Q: What does r2SCAN+rVV10 give for Br4Rb2Sn (Cmmm, #65)?
A: The nearest neighbours (Sn–Br) is 2.98 Å and the nearest neighbours (Rb–Br) is 3.39 Å.

Task: estimate the r2SCAN meta-GGA result for Hf2N2S (P6_3/mmc, #194).
Answer: nearest neighbours (Hf–N) 2.11 Å and nearest neighbours (Hf–S) 2.80 Å

Q: What does r2SCAN meta-GGA give for Ti4TaIn3 (I4/mmm)?
A: The nearest neighbours (Ti–In) is 2.84 Å and the nearest neighbours (Ti–Ta) is 2.84 Å.

Q: What does r2SCAN meta-GGA give for Fe4ScSn6 (I-42m, #121)?
A: The nearest neighbours (Fe–Fe) is 2.42 Å, the nearest neighbours (Fe–Sn) is 2.61 Å and the nearest neighbours (Sc–Sn) is 3.12 Å.